DFT results

r²SCAN+rVV10 predicts that rhombohedral Li3GdI3Br3 (R3, rhombohedral) (remark: the magnetic order is undecided) has a net magnetic moment μ of 0.7 μ_B/atom.
r²SCAN predicts that monoclinic rubidium copper thorium sulfide Rb2Cu2ThS4 (C2/m, monoclinic) has a net magnetic moment μ of 0.0 μ_B/atom.
r²SCAN+U gives tetragonal BaMg2(PO4)2 (I41/acd, tetragonal) a net magnetic moment μ of 0.0 μ_B/atom.
r²SCAN predicts that monoclinic intermetallic La3Pt4In7 (C2/m, monoclinic) has a net magnetic moment μ of 0.0 μ_B/atom.